DFT results

r2SCAN+rVV10 gives a vacuum-separated HfO2 (110) slab containing 7 cation planes and constructed from the cubic structure (space group Fm-3m) (bare, held to its symmetry) (remark: not checked against measurements; keeps its phase only while its symmetry is held) a mean bond length in cation plane 1 from each surface, averaged over both sides of 2.104 Å, a mean bond length in cation plane 2 from each surface, averaged over both sides of 2.180 Å, a mean bond length in cation plane 3 from each surface, averaged over both sides of 2.180 Å and a mean bond length in cation plane 4 from each surface, averaged over both sides of 2.186 Å. r2SCAN+rVV10 gives an M-phase (P21/c) ZrO2 (111) film with 5 layers of metal ions and vacuum on both sides (with 2 × (O replaced by 2 F) on each face per 49 Å² cell) (remark: not checked against measurements) a mean bond length in cation plane 1 from each surface, averaged over both sides of 2.104 Å, a mean bond length in cation plane 2 from each surface, averaged over both sides of 2.141 Å and a mean bond length in cation plane 3 from each surface, averaged over both sides of 2.144 Å. r2SCAN+rVV10 gives a freestanding Hf0.5Zr0.5O2 membrane with (111) faces and 5 cation layers, derived from the centrosymmetric Pbcn polymorph (indexed on a 4.9 × 5.7 × 5.2 Å cell, Hf and Zr in alternate planes, with 4 H2O taken up on each face per 48 Å² cell) (remark: not checked against measurements; some molecules are loosely bound and turn easily; sensitive to the arrangement of H) an average bond distance in metal layer 1 counting from the face with the higher vacuum energy of 2.086 Å, an average bond distance in metal layer 2 counting from the face with the higher vacuum energy of 2.088 Å, an average bond distance in metal layer 3 counting from the face with the higher vacuum energy of 2.089 Å, an average bond distance in metal layer 4 counting from the face with the higher vacuum energy of 2.088 Å and an average bond distance in metal layer 5 counting from the face with the higher vacuum energy of 2.087 Å. r2SCAN+rVV10 predicts that a suspended 4-cation-layer-thick TiO2 membrane cut parallel to the (001) plane of anatase (I41/amd) (bare) (remark: not checked against measurements) has a mean bond length in cation plane 1 from each surface, averaged over both sides of 1.879 Å and a mean bond length in cation plane 2 from each surface, averaged over both sides of 1.944 Å.